[PBE] A7 Sb, Si on a lattice site (SiSb), under +1.5% of biaxial strain in the (0001) plane, 1 in 32 (remark: doubtful: it includes the strain energy of another functional's geometry): substitutional energy = 0.72 eV
[r2SCAN+rVV10] α-AgAlO2, In substituting for Al (InAl), 1 in 7 (remark: doubtful: it includes the strain energy of another functional's geometry): substitutional energy = 4.62 eV
[PBEsol] δ′-NbN, O substituting for N (ON), 1 in 18: substitutional energy = -0.65 eV
[PBEsol] Si8 Ti3 V1 (space group #21), Ta substituting for Ti (Ta_Ti) (site 2 of 2), 1 in 6: substitutional energy = 0.30 eV
[PBE] Fe1 Ga1 O3 (space group #155), Cd substituting for Ga (CdGa), 1 in 8 (remark: not the ground state; doubtful): substitutional energy = 2.11 eV
[rev-vdW-DF2] ordered MoSe0.25Te1.75 (space group #156), In substituting for Mo (InMo) (site 4 of 4), 1 in 12: substitutional energy = 3.04 eV
[PET-OMat-S (machine-learned potential)] Al6 Co1 Rh1 (space group #187), Sn substituting for Al (SnAl) (next to 3 Rh), 1 in 24: substitutional energy = 1.91 eV
[PET-OMat-S (machine-learned potential)] CaMg2Bi2 (space group P-3m1), Sb substituting for Bi, 1 in 12: substitutional energy = -0.47 eV